Calculated properties

When a (001)-oriented surface of tetragonal Cl4K2Ni in I4/mmm (15.0 Å film) is calculated with DFT (PBEsol) (remark: doubtful), the workfunction is 3.9 eV.
When a (110)-oriented surface of monoclinic Pb3SeSn3Te5 in P2/m (3.9 Å film) is calculated with DFT (PBEsol), the workfunction is 4.1 eV.
When a (001)-oriented surface of monoclinic Ga2In3Mg4 in C2/m (8.9 Å film) is calculated with MS-B86bl, the workfunction is 4.1 eV.
We ran DFT (PBEsol) on a (100)-oriented surface of monoclinic Pd2Pt8Rh in C2/m (13.6 Å film) and found that its workfunction is 5.1 eV.
When a (11-20)-oriented surface of rhombohedral In3La4 in R-3 (14.6 Å film) is calculated with DFT (r2SCAN), the workfunction is 2.7 eV.
When a (110)-oriented surface of tetragonal Hf3Mg5 in P4/mmm (6.6 Å film) is calculated with DFT (PBEsol), the workfunction is 3.6 eV.
When the (010) surface of YbPtGe in Pnma (6.5 Å film) is calculated with DFT (r2SCAN), the workfunction is 3.9 eV.
We ran DFT (LDA) on a (110)-oriented surface of cubic AlCuIrZr in F-43m (4.4 Å film) and found that its workfunction is 3.6 eV.
We ran DFT (r2SCAN) on a (110)-oriented surface of cubic Bi2HgSn in Fm-3m (8.1 Å film) and found that its workfunction is 4.0 eV.
We ran DFT (PBEsol) on a (110)-oriented surface of tetragonal AlInTi2 in P4/mmm (4.1 Å film) and found that its workfunction is 4.1 eV.
When a (100)-oriented surface of monoclinic TaW5 in C2/m (14.3 Å film) is calculated with hybrid DFT (HSE06), the workfunction is 4.1 eV.
When a (010)-oriented surface of monoclinic Ir2SiSr2 in C2/c (9.2 Å film) is calculated with v2-sregTM, the workfunction is 3.0 eV.